Computed values

| compound | system | theory | remark | quadrupole interaction constant C_Q of the ⁷¹Ga nucleus [MHz] | EFG tensor asymmetry |
|---|---|---|---|---|---|
| low-density amorphous InGaZnO4 (5.53 g/cm³) | Ga atom (bonded to 4 O; 3.98 Å from the defect) at an O vacancy holding one H (charge -1; as H on metal; the missing O was bonded to 1 Ga and 3 Zn; nearest metals Zn at 2.0 Å, Ga at 2.2 Å, Zn at 2.5 Å, Zn at 2.5 Å and Zn at 2.7 Å) | DFT-r2SCAN | such values missed their lab check; a learned potential made the glass; it may ionize in a larger cell; metals trap two of the electrons, and in HSE06 such forms are almost never as stable as charge +1 | 24.4 | 0.42 |